First-principles data

crystal & symmetry & system & functional & remark & result & measured \\
\hline
YZn$_{3}$N$_{3}$ & P6$_{3}$/mmc, #194 & - & hybrid DFT (HSE06) & - & magnetic moment 0.0 μB per atom & - \\
FeCoAs$_{4}$ & C2/m, #12 & NSP calculation & DFT (r2SCAN) & - & heat of formation -0.2 eV/atom & - \\
BaBiO$_{2}$Cl & Cmcm, #63 & - & r2SCANh & - & heat of formation -2.2 eV/atom & - \\
Ag$_{3}$Ni$_{2}$F$_{7}$ & C2/m, #12 & - & r2SCAN+U & - & magnetic moment 0.0 μB per atom & - \\
CsMnO$_{3}$ & Pbcm, #57 & - & DFT (r2SCAN) & - & maximum local magnetic moment 1.28 Bohr magnetons; spontaneous magnetization 0.00 T; energy of the lowest non-ferromagnetic order relative to the ferromagnetic state -27 meV per magnetic atom & - \\
AuVF$_{7}$ & P1, #1 & - & r2SCAN+U & - & density 4.68 g/cc & - \\
AgClF & Cmmm & - & DFT (r2SCAN) & - & heat of formation -0.9 eV/atom & - \\
Cs$_{2}$InSbCl$_{6}$ & Fm-3m, #225 & - & hybrid DFT (HSE06) & - & calculated energy gap 0.7 eV & - \\
Cs$_{2}$Na$_{3}$InTe$_{4}$ & C222, #21 & - & DFT (PBE) & - & heat of formation -0.9 eV/atom & - \\
LiFeAs & P4/nmm & - & r2SCAN+rVV10 & - & calculated energy gap 0.0 eV & - \\
Li2LuPd & F-43m & - & DFT (r2SCAN) & - & magnetic moment 0.0 μB per atom & - \\
yttrium trifluoride & Pm-3m, #221 & - & DFT (PBE) & - & magnetic moment 0.0 μB per atom & - \\
CsLiPbO$_{3}$ & P2$_{1}$/m, #11 & - & r2SCAN+rVV10 & - & shear modulus G 28 GPa; elastic modulus 73 GPa & - \\
FePd$_{6}$C & R-3, #148 & - & DFT (r2SCAN) & - & density 10.60 g/cc; E$_{hull}$ (compound itself excluded from the hull) 144 meV per atom; cohesive energy of the solid 4.57 eV/atom; DOS at E$_{F}$ 0.38 per eV per atom & - \\
BaYb$_{2}$F$_{6}$ & P-62m, #189 & - & PBE0 & - & heat of formation -3.9 eV/atom & - \\
Rb2K8O5 & I4/m & - & DFT (r2SCAN) & - & magnetic moment 0.0 μB per atom & - \\
SrFeIO$_{6}$ & P312, #149 & - & DFT (r2SCAN) & - & density 4.85 g/cc; E$_{hull}$ (compound itself excluded from the hull) -26 meV per atom; cohesive energy of the solid 4.24 eV/atom & - \\
Sc2O2S & P63/mmc & - & hybrid DFT (HSE06) & - & magnetic moment 0.0 μB per atom & - \\
rhodochrosite (MnCO3) & R-3c & transition: Néel & r2SCAN+U fit to orders & - & Weiss constant from a fit to ordered spin states -49 K; spin-wave bandwidth from exchange constants fitted to magnetic orderings 4 meV; magnon velocity from energy mapping 1.7 km/s & Curie-Weiss temperature -64.5 K \\
LiCuSi & P6$_{3}$/mmc, #194 & - & DFT (r2SCAN) & - & heat of formation -0.2 eV/atom & - \\
trivanadium pentoxide & Cmc2$_{1}$, #36 & - & r2SCANh & - & band gap calculated with the r2SCANh hybrid functional 1.14 eV; E$_{g}$,dir − E$_{g}$ (r2SCANh) 0.00 eV & V3O5 (monoclinic, low-temperature, P2/c): optical gap 0.62 eV (below the 430 K transition, optical data) \\
Ba$_{2}$TbVO$_{6}$ & Fm-3m, #225 & - & DFT (r2SCAN) & - & average volume per atom 14 A^3/atom & - \\
MgNiRuB$_{2}$ & F222, #22 & - & DFT (PBE) & - & average volume per atom 13 A^3/atom & - \\
Cs$_{4}$NiO$_{5}$ & P-1, #2 & - & r2SCAN+U & - & E$_{hull}$ (compound itself excluded from the hull) 16 meV per atom & - \\
15R-SiC & R3m & - & DFT (PBE) & - & density 3.17 g/cc; E$_{hull}$ (compound itself excluded from the hull) -204 meV per atom; cohesive energy of the solid 6.41 eV/atom & density 3.21 g/cm³ (15R); SiC (phase not stated): cohesive energy 6.34 eV per atom (bulk 3D crystal) \\
tin tetrafluoride & I4$_{1}$22, #98 & - & DFT (PBE) & - & density 2.36 g/cc; E$_{hull}$ (compound itself excluded from the hull) 33 meV per atom; cohesive energy of the solid 3.88 eV/atom & SnF4 (I4/mmm): density 4.78 g/cm³ (292 K), cohesive energy 3.69 eV per atom (heats of formation) \\
TlGe3SbTe5 & R3m & - & HSEsol & - & average volume per atom 29 A^3/atom & - \\
K2MgSi2N4 & C222 & - & hybrid DFT (HSE06) & - & magnetic moment 0.0 μB per atom & - \\
KLi$_{2}$AlF$_{6}$ & C2/m, #12 & - & DFT (PBE) & - & magnetic moment 0.0 μB per atom & - \\
RbCo4O8 & I4/m & - & DFT (r2SCAN) & the magnetic order is undecided & magnetic moment 0.0 μB per atom & - \\
FeGeO$_{3}$(OH) & Pmn2$_{1}$, #31 & - & r2SCAN+U & - & magnetic moment 0.0 μB per atom & - \\
rhombohedral IrLi$_{6}$O$_{6}$Rb & R-3m & - & DFT (r2SCAN) & the magnetic order is undecided & maximum local magnetic moment 0.90 Bohr magnetons; spontaneous magnetization 0.17 T; energy of the lowest non-ferromagnetic order relative to the ferromagnetic state 1 meV per magnetic atom & - \\